Computed values

Eu7Cl2F12 (space group No. 174), Cl 2p3/2 core level | HSE | binding energy from the valence band top 199.73 eV
rubidium tetrachlorogallate (space group No. 62), negative charge carriers (e⁻) | r²SCAN+SOC | Seebeck coefficient at 300 K (doping 1e+18 per cm³) -430 μV/K | Seebeck coefficient at 300 K (doping 1e+19 per cm³) -238 μV/K | Seebeck coefficient at 300 K (doping 1e+20 per cm³) -87 μV/K | Seebeck coefficient at 300 K (doping 1e+21 per cm³) -35 μV/K